compound; case; functional; remark; result
a-In–Ga–Zn–O with cation ratio In:Ga:Zn = 3:1:1; "O atom (bonded to 4 In; 3.12 Å from the defect) at interstitial H (charge -1; as a hydroxyl; nearest metals Ga at 2.4 Å, In at 2.5 Å, In at 2.6 Å, Ga at 2.9 Å and In at 3.1 Å)"; r2SCAN meta-GGA; "such values missed their lab check; a learned potential made the glass; it may ionize in a larger cell; metals trap two of the electrons, and in HSE06 such forms are almost never as stable as charge +1; includes a lasting rearrangement of the glass; the sign means little, as η is near 1"; "C_Q(¹⁷O) -1.25 MHz; asymmetry ηQ of the quadrupole coupling tensor 0.94"
a-In–Ga–Zn–O with cation ratio In:Ga:Zn = 1:2:1; "O atom (bonded to 1 In and 3 Ga; 3.26 Å from the defect) at an O vacancy holding two H (charge +2; as one H on metal and a hydroxyl; the missing O was bonded to 2 Ga and 1 Zn; nearest metals Ga at 1.7 Å, Zn at 2.1 Å, Ga at 2.9 Å, Ga at 3.1 Å and Zn at 3.3 Å)"; LAK on r²SCAN geometries; "such values missed their lab check; a learned potential made the glass; includes a lasting rearrangement of the glass"; C_Q(¹⁷O) 3.33 MHz
a-In-Ga-O (cation ratio In:Ga = 3:1); "O atom (bonded to 3 In and 1 Ga; 3.24 Å from the defect) at interstitial H (charge -1; as a hydroxyl; nearest metals In at 2.5 Å, In at 2.6 Å, In at 2.8 Å, In at 3.0 Å and In at 3.3 Å)"; r2SCAN meta-GGA; "such values missed their lab check; a learned potential made the glass; it may ionize in a larger cell; metals trap two of the electrons, and in HSE06 such forms are almost never as stable as charge +1"; "C_Q(¹⁷O) -1.58 MHz; asymmetry ηQ of the quadrupole coupling tensor 0.64"
a-In-Ga-O (cation ratio In:Ga = 1:2); "O atom (of a hydroxyl; neighbours Ga at 1.96 Å (which has 5 O), In at 2.17 Å (6 O), In at 2.64 Å (7 O); H at 1.000 Å; 1.0 Å from the defect) at an O vacancy holding two H (charge +2; as one H on metal and a hydroxyl; the missing O was bonded to 1 In and 2 Ga; nearest metals Ga at 1.9 Å, In at 2.2 Å, Ga at 2.5 Å, Ga at 2.8 Å and Ga at 3.6 Å)"; r2SCAN meta-GGA; "such values missed their lab check; a learned potential made the glass"; "C_Q(¹⁷O) 4.71 MHz; asymmetry ηQ of the quadrupole coupling tensor 0.69"
amorphous In-Ga-Zn oxide (In:Ga:Zn = 3:2:1); "O atom (neighbours Ga at 1.93 Å (which has 4 O), Ga at 1.99 Å (5 O), Zn at 2.06 Å (4 O), In at 2.29 Å (6 O); 2.32 Å from the defect) at an O vacancy with one H 6.8 Å away (charge +1; as H on metal; the missing O was bonded to 2 In, 1 Ga and 1 Zn; the metals nearest to the vacant site are Zn at 1.9 Å, In at 1.9 Å, Ga at 2.3 Å, In at 2.5 Å and In at 3.4 Å)"; HSE06 on r²SCAN geometries; "such values missed their lab check; a learned potential made the glass; includes a lasting rearrangement of the glass"; "C_Q(¹⁷O) 2.40 MHz; asymmetry ηQ of the quadrupole coupling tensor 0.28"
a-In-Ga-O (cation ratio In:Ga = 2:1); "O atom (bonded to 4 In; 3.48 Å from the defect) at interstitial H (charge -1; as H on metal; nearest metals In at 1.8 Å, In at 1.9 Å, In at 2.9 Å, In at 3.0 Å and Ga at 3.7 Å)"; HSE06 on r²SCAN geometries; "such values missed their lab check; a learned potential made the glass; usually not the lowest form at this charge"; C_Q(¹⁷O) 1.70 MHz
a-In–Ga–Zn–O with cation ratio In:Ga:Zn = 1:3:6; O atom (bonded to 2 In and 2 Zn at 2.03 to 2.20 Å), defect-free, quenched sample 5; LAK on r²SCAN geometries; "such values missed their lab check; a learned potential made the glass"; C_Q(¹⁷O) -2.93 MHz
a-In–Ga–Zn–O with cation ratio In:Ga:Zn = 1:4:1; "O atom (bonded to 3 Ga; to 3 Ga and 1 Zn without the defect; 2.40 Å from the defect) at an O vacancy (charge +2; the missing O was bonded to 3 Ga; nearest metals Ga at 1.6 Å, Ga at 2.3 Å, Ga at 3.0 Å, Ga at 3.2 Å and Ga at 3.3 Å)"; LAK on r²SCAN geometries; "such values missed their lab check; a learned potential made the glass; includes a lasting rearrangement of the glass"; C_Q(¹⁷O) 5.61 MHz
a-In-Ga-O (cation ratio In:Ga = 1:5); O atom (bonded to 3 Ga at 1.85 to 2.04 Å), defect-free, quenched sample 5; LAK on r²SCAN geometries; "such values missed their lab check; a learned potential made the glass"; C_Q(¹⁷O) 5.34 MHz
amorphous Ga-Zn oxide (Ga:Zn = 1:2); O atom (bonded to 2 Ga and 1 Zn at 1.84 to 1.98 Å), defect-free, quenched sample 7; r²SCAN with semicore states; "such values missed their lab check; a learned potential made the glass"; C_Q(¹⁷O) 4.70 MHz
a-Ga-Zn-O (cation ratio Ga:Zn = 2:1); "O atom (bonded to 2 Ga and 1 Zn; 3.06 Å from the defect) at interstitial H (charge -1; as a hydroxyl; nearest metals Ga at 2.5 Å, Zn at 2.6 Å, Ga at 2.7 Å, Zn at 2.7 Å and Zn at 2.9 Å)"; LAK on r²SCAN geometries; "such values missed their lab check; a learned potential made the glass; metals trap two of the electrons; includes a lasting rearrangement of the glass"; C_Q(¹⁷O) 4.55 MHz
a-InGaZnO4; "O atom (bonded to 3 In; 3.06 Å from the defect) at interstitial H (charge -1; as H on metal; nearest metals In at 1.8 Å, In at 2.2 Å, Zn at 2.4 Å, Ga at 3.1 Å and Ga at 3.3 Å)"; r2SCAN meta-GGA; "such values missed their lab check; a learned potential made the glass; usually not the lowest form at this charge; includes a lasting rearrangement of the glass"; "C_Q(¹⁷O) 4.83 MHz; asymmetry ηQ of the quadrupole coupling tensor 0.50"
a-Ga-Zn-O (cation ratio Ga:Zn = 1:5); "O atom (bonded to 1 Ga and 2 Zn; 3.74 Å from the defect) at interstitial H (charge -1; as a hydroxyl; nearest metals Ga at 2.4 Å, Zn at 2.4 Å, Zn at 2.8 Å, Zn at 3.0 Å and Zn at 3.1 Å)"; HSE06 on r²SCAN geometries; "such values missed their lab check; a learned potential made the glass; metals trap two of the electrons, and in HSE06 such forms are almost never as stable as charge +1; includes a lasting rearrangement of the glass"; C_Q(¹⁷O) 5.67 MHz
a-In-Zn-O (cation ratio In:Zn = 1:1); "O atom (neighbours Zn at 1.99 Å (which has 4 O), In at 2.13 Å (5 O), In at 2.14 Å (5 O), In at 2.15 Å (5 O); 2.81 Å from the defect) at an O vacancy (charge +2; the missing O was bonded to 3 In and 1 Zn; nearest metals In at 2.0 Å, Zn at 2.2 Å, In at 2.4 Å, In at 2.5 Å and In at 3.5 Å)"; LAK on r²SCAN geometries; "such values missed their lab check; a learned potential made the glass"; "C_Q(¹⁷O) 1.36 MHz; asymmetry ηQ of the quadrupole coupling tensor 0.63"
amorphous In-Zn oxide (In:Zn = 1:2); "O atom (bonded to 1 In and 3 Zn; 2.67 Å from the defect) at an O vacancy (charge +2; the missing O was bonded to 2 In and 1 Zn; nearest metals In at 2.1 Å, Zn at 2.2 Å, In at 2.3 Å, Zn at 2.6 Å and Zn at 3.2 Å)"; LAK on r²SCAN geometries; "such values missed their lab check; a learned potential made the glass"; C_Q(¹⁷O) -2.51 MHz
a-In–Ga–Zn–O with cation ratio In:Ga:Zn = 5:1:3; "O atom (bonded to 2 In and 2 Zn; 2.40 Å from the defect) at interstitial H (charge -1; as H on metal; nearest metals Zn at 1.7 Å, In at 1.9 Å, Zn at 2.6 Å, In at 3.2 Å and In at 3.3 Å)"; HSE06 on r²SCAN geometries; "such values missed their lab check; a learned potential made the glass; usually not the lowest form at this charge; includes a lasting rearrangement of the glass; the sign means little, as η is near 1"; C_Q(¹⁷O) -3.77 MHz